First-principles data

| Formula | Space group | Case | Method | Remark | Result |
|---|---|---|---|---|---|
| gaseous W(O)H⁺ | - | triplet, cation of: hydridooxotungsten | B2GP-PLYP-D3(BJ)//ωB97X-D3(BJ) | the singlet is spin-contaminated, so the true gap is probably about twice this | S–T gap E_singlet − E_triplet (without ZPVE) 0.33 eV |
| first intermediate in the aqueous cleavage of the Si-Si bond of SiH2(OH)-Si(GeH3)3 (a cluster model of SiGe) by HF | - | 3 further explicit waters, etchant at 1 mol/L, associative path; at this point: adduct | B3LYP-D4/C-PCM | - | length of the Si–Si bond to the leaving group 2.362 Å; new-bond length d(Si–F) 1.816 Å; angle between the newly bound group and the leaving group at the reaction center 90 deg |
| B-Ta2O5 | - | S on the O site (S_O), Wyckoff position 4e, coordinated by 2 Ta at 1.91 Å on average | HSE | the host's gap is unsure | charge-state transition level (0/-) referenced to the VBM 4.60 eV; charge-state transition level (0/-) under the CBM 0.16 eV |
| C54 TiSi2 | Fddd, no. 70 | Rh on the Ti site (Rh_Ti) | r²SCAN | not checked against measurements | minimum principal component of the elastic dipole tensor (positive = expansive) -6.0 eV; intermediate eigenvalue of the elastic dipole tensor (positive for lattice expansion) -4.1 eV; largest eigenvalue of the defect force-dipole tensor (positive when the defect expands the lattice) -1.9 eV |
| antiperovskite Y3TlC | - | r²SCAN geometry | PBEsol + Boltzmann transport with a constant mean free path | the same calculation in r2SCAN missed its lab check; its Fermi surface is small, so slight doping could change this greatly | nH(295 K) from the magnitude of the mean Hall coefficient 0.0446 ×10²² cm⁻³; μH(295 K) per nm of mean free path 3.83 cm2/V·s |
| [Ru(NO2)(H2O)5]²⁺ in aqueous solution | - | octahedral, doublet, ligand bound by 1 N; ligand, in any protonation state: nitrite | B3LYP-D4/C-PCM with no outer waters | - | O–H bond length for the most positively charged H 0.975 Å; zero-point energy correction 369.4 kJ mol⁻¹; CN_Ru 6 |
| gas-phase reaction [VBr4]2 → 2 VBr4 | - | - | ωB97M-V//PBE0-D3(BJ) | not checked against measurements; a ground state's spin is unsure; the dimer is a loose pair | 298 K dissociation enthalpy 13.3 kJ mol⁻¹; Gibbs free energy change of the reaction at 298 K and 1 bar -37 kJ mol⁻¹; Gibbs free energy change of the reaction at 500 K and 1 bar -76 kJ mol⁻¹; Gibbs free energy change of the reaction at 700 K and 1 bar -116 kJ mol⁻¹ |
| Cu | Fm-3m, no. 225 | coherent twin boundary with (111) as the twin plane | PBEsol on r²SCAN geometries | not checked against measurements | fault energy per unit area 22.5 mJ/m² |
| the reaction CH2C(O)O* → CHC(O)O* + H* on Ir(211) | - | - | RPBE//rev-vdW-DF2 | not checked against measurements | ΔE_rxn (species adsorbed separately) -0.01 eV |
| SiC | P6_3mc, no. 186 | Cu_Si at the Si core of the basal-plane 90° Shockley partial dislocation, 4H polytype, Burgers vector 1/3⟨1-100⟩, line along ⟨11-20⟩, glide plane (0001), core structure: glide set, with the double-period reconstruction, one defect per 12.3 Å of line | HSE06 on r²SCAN geometries | not checked against measurements | +1/0 charge-state transition energy in the bulk crystal, away from the dislocation, referenced to the bulk valence band edge 0.05 eV; 0/-1 charge-state transition energy in the bulk crystal, away from the dislocation, referenced to the bulk valence band edge 1.23 eV; -1/-2 charge-state transition energy in the bulk crystal, away from the dislocation, referenced to the bulk valence band edge 1.87 eV; -2/-3 charge-state transition energy in the bulk crystal, away from the dislocation, referenced to the bulk valence band edge 2.77 eV |
| Gd-Nb co-doped m-ZrO2 (P21/c), 6.25 cat% Gd and 6.25 cat% Nb | - | stress-free, Zr28Gd2Nb2O64 SQS supercell, one configuration | r²SCAN | not checked against measurements | shortest axis of the pseudocubic unit cell 5.164 Å; intermediate pseudocubic lattice parameter 5.238 Å; pseudocubic long-axis length 5.342 Å |
| ZnO | - | H–vacancy complex (H_i–V_Zn), energetically preferred configuration in each charge state | DD-r²SCAN | not checked against measurements | lowest principal value of the elastic dipole tensor for q = -1, EF = E_VBM (positive = expansive) -1.8 eV; median eigenvalue of Pij for q = -1 and EF = Ev (positive = lattice expansion) -0.7 eV; largest principal value of the elastic dipole tensor in charge state -1 with the Fermi level at the VBM (positive for lattice expansion) -0.1 eV |
| SiBr4 adsorbed on bare anatase TiO2(101) | - | coverage 0.86 per nm², intact | r²SCAN+rVV10 in VASP | not checked against measurements; at best metastable, as a reacted form is lower in r2SCAN+rVV10 | adsorption energy, defined as E(adsorbate/surface) − E(surface) − E(free adsorbate) -1.09 eV |
| an isolated pair of neutral As and Os atoms | - | lowest electronic state found, the interaction energy over the bare nuclei's repulsion | scalar-relativistic r²SCAN | not checked against measurements; lacks spin-orbit coupling, which matters here | ratio of the interatomic potential to the unscreened nuclear Coulomb repulsion at 1 Å 0.00532; ratio of the interatomic potential to the unscreened nuclear Coulomb repulsion at 1.1 Å 0.00366; ratio of the interatomic potential to the unscreened nuclear Coulomb repulsion at 1.2 Å 0.00248; ratio of the interatomic potential to the unscreened nuclear Coulomb repulsion at 1.3 Å 0.00166; ratio of the interatomic potential to the unscreened nuclear Coulomb repulsion at 1.4 Å 0.00107; ratio of the interatomic potential to the unscreened nuclear Coulomb repulsion at 1.5 Å 0.000628 |
| pristine TiN(100) | - | reaction MoF6 → MoF5* + F* at a full inhibitor layer of acetylacetone (enol) (bound by Hacac → C5H7O2* + ½ H2; 3.4 per nm²), 1.78 nm² supercell, gas pressure 10 Pa | transition-state theory on r²SCAN+rVV10 | not checked against measurements; a product has no bond to the surface, and might desorb; each molecule is taken to wait as the bound ion; from a constrained structure, not a true saddle; its electronic state is in doubt; the top may be a constrained point on the way into the layer; with estimated vibrations | log10 of the rate constant of the reverse reaction in s⁻¹ at 400 °C -1.1 |
| the reaction CH2* → CH* + H* on Ru(10-11) | - | - | rev-vdW-DF2 | - | dTS(C-H), breaking bond 1.45 Å; absolute value of the transition-state imaginary frequency, frozen slab 679 cm^-1; q_Bader(ads) at the TS -0.57 e; ΔZPE‡ (forward) -0.08 eV |
| non-crystalline InGaZnO4 | - | Zn atom (neighbours O at 1.95, 2.02, 2.04 and 2.24 Å; H at 1.82 Å; nearest metal In at 2.93 Å; 1.82 Å from the defect) at an O vacancy holding two H (charge 0; as two H on metals; the missing O was bonded to 2 In, 1 Ga and 1 Zn; nearest metals In at 2.1 Å, Zn at 2.2 Å, Ga at 2.3 Å, In at 2.6 Å and Zn at 3.0 Å) | r²SCAN | not checked against measurements; a learned potential made the glass; with the core hole its sign may differ | initial-state Zn 1s core-level binding energy shift relative to the Zn average in the defect-free film -0.09 eV; initial-state ΔBE(Zn 1s) vs. the same atom without the defect -0.01 eV |
| loss of H⁻ from SiHBr on gas-phase electron attachment to leave neutral SiBr | - | - | ωB97M-V//ωB97X-D3(BJ) | not checked against measurements | thermochemical threshold at 0 K 2.35 eV |
| amorphous Al2O3 with a surface OH density of 7.2 nm⁻² | - | intact adsorbed CoCp(CO)2, areal coverage of 0.90 per square nanometer | r²SCAN on r²SCAN+rVV10 geometries | one small patch, and a learned potential made the glass; the surface is metastable, as it has a lower form | vacuum level (VL) shift due to the adsorbate, referenced to the adsorbate-free surface -0.58 eV |
| an isolated pair of neutral Sb atoms | - | lowest electronic state found, spin-unrestricted | scalar-relativistic r²SCAN | - | ⟨S**2⟩ at r = 2.4 Å 0.00 |
| a-InZnO (In:Zn = 1:3) | - | Zn atom (bonded to 3 O; to 4 O without the defect; 2.51 Å from the defect) at an O vacancy holding two H (charge +2; as one H on metal and a hydroxyl; the missing O was bonded to 1 In and 3 Zn; nearest metals Zn at 1.9 Å, Zn at 1.9 Å, In at 2.4 Å, Zn at 2.5 Å and Zn at 3.0 Å) | r²SCAN | not checked against measurements; a learned potential made the glass; without the cell's charged background, about 0.2 eV higher per unit of positive charge; with the core hole its sign may differ | initial-state Zn 1s core-level binding energy shift relative to the Zn average in the defect-free film 0.62 eV; initial-state ΔBE(Zn 1s) vs. the same atom without the defect 0.77 eV |
| gas-phase reaction Y(iPr-fmd)3 → Y(iPr-fmd)2 + iPr-fmd | - | iPr-fmd: N,N'-diisopropylformamidinato | PBE0-D3(BJ) | - | Y-N internuclear distance to the outgoing ligand in the undissociated reactant 2.355 Å; total Mayer-Wiberg bond order to the leaving ligand 0.85; net Bader charge on the leaving group in the reactant -0.75 e; unrelaxed electronic dissociation energy 522 kJ mol⁻¹ |
| Hf0.5Zr0.5O2:Gd (Pca2₁, 6.25% cation-site substitution, 1.56% of O sites vacant for charge balance) | - | epitaxially strained to the (001) plane of the polar phase at +1% biaxial strain, in its own lowest-energy orientation, single Hf15Zr15Gd2O63 SQS | r²SCAN+rVV10 | - | ECN of Gd 6.4; average length of bonds to Gd 2.298 Å; ECN of Hf 6.7; average length of bonds to Hf 2.135 Å; ECN of Zr 6.5; average length of bonds to Zr 2.144 Å |
| the gas-phase dissociative electron attachment e⁻ + SiF3I → SiF3⁻ + I | - | - | r²SCAN-D4//ωB97X-D3(BJ) | not checked against measurements | thermochemical threshold at 0 K 1.14 eV |
| gaseous ZnMe(iPr) | - | name: isopropyl(methyl)zinc | binary-encounter-Bethe (BEB) theory on Hartree-Fock orbitals with an ωB97M-V threshold | not checked against measurements | kiz (Maxwellian, Te = 2 eV) 4.1e-16 m³/s; kiz (Maxwellian, Te = 3 eV) 3e-15 m³/s; kiz (Maxwellian, Te = 5 eV) 1.9e-14 m³/s; kiz (Maxwellian, Te = 10 eV) 9.8e-14 m³/s |
| β-Mo2N | - | r²SCAN geometry | HSE06 + Boltzmann transport with a constant mean free path | the same calculation in r2SCAN missed its lab check; the lattice has imaginary phonons at 295 K in one or more functionals | 295 K ordinary Hall coeff. (low field, B along a, − for electrons, + for holes) -1.25 ×10⁻¹⁰ m³/C; ordinary part of the weak-field Hall coefficient at 295 K for H//c (RH < 0 if electron-like) -1.61 ×10⁻¹⁰ m³/C; orientationally averaged weak-field ordinary Hall coefficient at 295 K -1.37 ×10⁻¹⁰ m³/C |
| the gas-phase dissociative ionization e⁻ + TaF2(NH2) → TaF2 + NH2⁺ + 2 e⁻ | - | - | B2GP-PLYP-D3(BJ)//ωB97X-D3(BJ) | not checked against measurements; a ground state's spin is unsure | thermochemical threshold at 0 K 15.65 eV |
| monoclinic ZrO2 | - | N–C complex (N_O–C_O), energetically preferred configuration in each charge state | DD-r²SCAN | not checked against measurements | lowest principal value of the elastic dipole tensor for q = +1, EF = E_VBM (positive = expansive) -4.6 eV; median eigenvalue of Pij for q = +1 and EF = Ev (positive = lattice expansion) 2.4 eV; largest principal value of the elastic dipole tensor in charge state +1 with the Fermi level at the VBM (positive for lattice expansion) 5.0 eV |
| gaseous SbH2(NMe2) | - | - | PBE0-D3(BJ) | - | closest Sb-H separation between the central atom and its ligands 1.712 Å; longest Sb–H distance from central atom to ligand 1.731 Å; distance from the central Sb to the ligand N atom 2.033 Å; partial charge on the central Sb from IAO population analysis 0.58 e; net Bader charge on the Sb center 1.20 e |
| O-vacancy defect near the Hf0.5Zr0.5O2(100) (orthorhombic)/SiO2 (amorphous) interface | - | 0.3 Å into the orthorhombic Hf0.5Zr0.5O2 from interface 2, total charge +1, reaction: H in the O vacancy → the vacancy + H on a nearby anion | HSE06 + transition-state theory with a kT/h prefactor | one path at one site in one model; not checked against measurements | log10 kf (kf in s⁻¹, ZPE-corrected) at 125 °C -13.4; log10 kf (kf in s⁻¹, ZPE-corrected) at 400 °C -2.4; base-10 logarithm of the reverse rate constant (s⁻¹) including zero-point energy at 125 °C 0.3; base-10 logarithm of the reverse rate constant (s⁻¹) including zero-point energy at 400 °C 5.7 |
| CaPdCd | Pnma | r2SCAN structure, axes b < a < c | PBEsol + Boltzmann transport with a constant mean free path | the same calculation in r2SCAN missed its lab check | nH(295 K) from the magnitude of the mean Hall coefficient 4.12 ×10²² cm⁻³; μH(295 K) per nm of mean free path 0.970 cm2/V·s |
| polar orthorhombic (Pca21) Hf0.5Zr0.5O2 with Si on 3.12% of the cation sites | - | stress-free, one quasi-random Zr16Hf15SiO64 cell, uniform polarization reversal with oxygen crossing the cation planes, through Pbcm | HSE06 on r²SCAN+rVV10 geometries | - | computed band gap (at the transition state) 5.61 eV |